{"compound": "SrAg10Zn2 intermetallic", "space_group": "Fmmm", "method": "r2SCAN", "bulk modulus [GPa]": 84}
{"compound": "V6AuGe (vanadium gold germanide)", "space_group": "Pm-3", "method": "r2SCAN", "volume [Å³ per atom]": 14.2}
{"compound": "LaP2RbS6", "space_group": "P2_1/c", "method": "r2SCAN+rVV10", "calculated band gap [eV]": 3.18}
{"compound": "YInWO6 (yttrium indium tungsten oxide)", "space_group": "P4_2nm", "method": "r2SCAN", "calculated band gap [eV]": 2.84}
{"compound": "Ca2O9Si3Sr", "space_group": "P-1", "method": "HSE06", "calculated band gap [eV]": 6.46}
{"compound": "AgCrHfS4 (silver chromium hafnium sulfide)", "space_group": "Cm", "method": "r2SCAN", "Neel temperature [K]": 38, "mean field temperature [K]": 101, "Curie Weiss temperature [K]": 46, "magnon bandwidth [meV]": 34, "fastest magnon speed [km/s]": 4.4}
{"compound": "YRhH3", "space_group": "Cmcm", "method": "r2SCAN", "states at the Fermi level per eV per atom of its element (Y 4d)": 0.18, "states at the Fermi level per eV per atom of its element (Rh 4d)": 0.22, "states at the Fermi level per eV per atom of its element (H 1s)": 0.021}
{"compound": "HgTl2S (mercury thallium sulfide)", "space_group": "R3m", "method": "r2SCAN+rVV10", "mean Bader basin volume (Hg) [Å³]": 34.8, "mean Bader basin volume (Tl) [Å³]": 28.8, "mean Bader basin volume (S) [Å³]": 26.3}
{"compound": "BaLa2O4", "space_group": "Fd-3m", "method": "HSE06", "calculated band gap [eV]": 4.84}
{"compound": "Mg2MnNi2", "space_group": "Immm", "method": "r2SCAN", "interband ε2 (0.5 eV)": 45, "interband ε2 (0.75 eV)": 37, "interband ε2 (1 eV)": 35, "interband ε2 (1.25 eV)": 27, "interband ε2 (1.5 eV)": 21, "interband ε2 (2 eV)": 17}
{"compound": "Tl2CuCl3F", "space_group": "Cmmm", "method": "r2SCAN", "mean electron effective mass [electron masses]": 8.20}
{"compound": "CoInSb (cobalt indium antimonide)", "space_group": "F-43m", "method": "r2SCAN", "absorption of a small sphere in water (400 to 700 nm) [μm²/μm³]": 14, "absorption of a small sphere in water (700 to 1350 nm) [μm²/μm³]": 6.2}
{"compound": "MnPd4Au2", "space_group": "P1", "method": "r2SCAN", "states at the Fermi level per eV per atom of its element (Mn 3d)": 0.085, "states at the Fermi level per eV per atom of its element (Pd 4d)": 0.38, "states at the Fermi level per eV per atom of its element (Au 5d)": 0.092}
{"compound": "FeCo7 intermetallic", "space_group": "Fmmm", "method": "r2SCAN", "nearest neighbours (Co–Co) [Å]": 2.46, "nearest neighbours (Fe–Co) [Å]": 2.49}
{"compound": "V6WFe5", "space_group": "Immm", "method": "r2SCAN", "electrons per atom (filled shells, V 3d)": 3.9, "band centre from the Fermi level (filled shells, V 3d) [eV]": -2.25, "electrons per atom (filled shells, W 5d)": 5.2, "band centre from the Fermi level (filled shells, W 5d) [eV]": -2.62, "electrons per atom (filled shells, Fe 3d)": 6.7, "band centre from the Fermi level (filled shells, Fe 3d) [eV]": -3.02}
{"compound": "C14H13NO4", "space_group": "Pc", "method": "r2SCAN+rVV10", "electrons per atom (filled shells, C 2p)": 2.7, "band centre from the valence band top (filled shells, C 2p) [eV]": -4.64, "electrons per atom (filled shells, H 1s)": 0.7, "band centre from the valence band top (filled shells, H 1s) [eV]": -4.83, "electrons per atom (filled shells, O 2p)": 4.5, "band centre from the valence band top (filled shells, O 2p) [eV]": -3.28}
{"compound": "B2O6SnTi", "space_group": "R-3", "method": "r2SCAN shifted to the HSE06 gap", "onset of direct absorption at 1 per μm [eV]": 3.24, "calculated onset above band gap [eV]": 0.06, "onset of direct absorption at 10 per μm [eV]": 3.30, "direct absorption at 589 nm [per μm]": 0.00, "efficiency of an ideal solar cell 0.5 μm thick by direct absorption [%]": 2.6}
{"compound": "CsKWS4 (cesium potassium tungsten sulfide)", "space_group": "P2_1/m", "method": "r2SCAN+rVV10", "energy above hull [meV/atom]": 0.0, "cohesive energy [eV/atom]": 4.38, "density [g/cm³]": 3.79, "formation energy with spin-orbit coupling [eV/atom]": -1.172}
{"compound": "TiPO4", "space_group": "Pnma", "method": "r2SCAN+U", "magnetisation [T]": 0.16}
{"compound": "La2Y3Ru2 intermetallic", "space_group": "C2/m", "method": "r2SCAN", "interband ε2 (0.5 eV)": 67, "interband ε2 (0.75 eV)": 52, "interband ε2 (1 eV)": 40, "interband ε2 (1.25 eV)": 32, "interband ε2 (1.5 eV)": 25, "interband ε2 (2 eV)": 21}
{"compound": "Ag8SSe2", "space_group": "Cm", "method": "r2SCAN", "distance to the next valence band [eV]": 0.56}
{"compound": "MnPd4Al3", "space_group": "R-3m", "method": "r2SCAN", "volume [Å³ per atom]": 14.4}
{"compound": "F3Mn2O", "space_group": "Pnma", "method": "r2SCAN+U", "Neel temperature [K]": 58, "mean field temperature [K]": 210, "Curie Weiss temperature [K]": 90}
{"compound": "Mg4Rh2PdAu", "space_group": "R-3m", "method": "r2SCAN", "states at the Fermi level [per eV per atom]": 0.18}